First-principles data

When fluorite-type strontium dichloride is calculated with derived from diffusion Monte Carlo on cohesion (with LDA's fixed nodes) and from the RPA on formation and cohesion (on r²SCAN's orbitals), the RPA underestimate of E_coh is 0.19 eV/atom.

We ran r²SCAN+U on tetragonal Gd2NiO4 (space group I4/mmm, no. 139) and found that its max. atomic moment is 6.83 μ_B, its saturation magnetic polarisation Js is 0.00 T and its FM stabilisation energy against the most favourable competing order is -58 meV per magnetic atom.

When triclinic GeV3O9 (space group P-1, no. 2) is calculated with r²SCAN+U, the enthalpy of formation is -2.21 eV/atom.

We ran r2SCAN on monoclinic strontium gallate (space group C2, no. 5) and found that its enthalpy of formation is -2.42 eV/atom.

We ran r2SCAN on LuNiSn2 (space group C2/m) (no spin) and found that its density ρ is 9.06 g/cm^3, its cohesive energy is 4.26 eV/atom and its DOS(EF) is 0.347 per eV per atom.

When hexagonal rubidium magnesium triiodide (space group P63/mmc, no. 194) is calculated with r²SCAN+rVV10, the net magnetization is 0.00 Bohr magnetons per atom.

We ran r²SCAN+rVV10 on Bi8Se3 (space group R-3m) and found that its bulk modulus K is 37 GPa.

We ran r²SCAN+rVV10 on trigonal Zn3MnS4 (space group P3m1, no. 156) and found that its max. atomic moment is 4.08 μ_B, its saturation magnetic polarisation Js is 0.00 T and its FM stabilisation energy against the most favourable competing order is -145 meV per magnetic atom.